{"compound": "clean a-InGaZnO4 slab", "system": "surface Ga atom (bonded to H and 3 O; 1.9 Å below the adsorbate-free surface's top heavy atom) beside reacted trisilylamine (split into H8NSi3 (on O and Zn) and H (on Ga)), at a coverage of 0.86/nm²", "method": "r2SCAN ΔSCF on r2SCAN+rVV10 geometries", "remark": "its lab check passed, but had no case like this; one small patch, and a learned potential made the glass; other products may be lower", "Ga 2p3/2 core-level shift with respect to the substrate line [eV]": -0.02, "initial-state contribution to the substrate-referenced gallium 2p3/2 binding-energy shift [eV]": -0.08, "Ga 2p3/2 final-state shift vs. the substrate line [eV]": 0.06}